Simulation summary

Formula & Space group & Case & Theory & Remark & Result \\
\hline
ZrAl₃ & I4/mmm & freestanding [100]-oriented nanowire, 0.62 nm in diameter,, D023 structure, 7 atoms per repeat, as Al5Zr2, 300 K, current along the wire & r²SCAN & not checked against measurements; magnetic here, unlike the bulk, perhaps spuriously & ballistic conductance 3.60 G₀; G_ballistic/A 0.926 ×10¹⁵ S/m²; ballistic conductance per unit area normalised by its bulk value 2.13; ratio of electrical conductivity to that of the bulk for a common constant relaxation time 1.64; percentage of ballistic conductance carried by majority-spin electrons 42 % \\
Pd2Al3 & P-3m1 & free-standing 0.76 nm diameter [2-1-10] nanowire, 12 atoms per repeat, as Al7Pd5, 300 K, current along the wire & PBEsol + non-self-consistent spin-orbit coupling on rescaled r²SCAN geometries & not checked against measurements; partly reconstructed from the ideal cut & ballistic conductance 3.39 G₀; G_ballistic/A 0.583 ×10¹⁵ S/m²; ballistic conductance per unit area normalised by its bulk value 1.05; ratio of electrical conductivity to that of the bulk for a common constant relaxation time 0.622 \\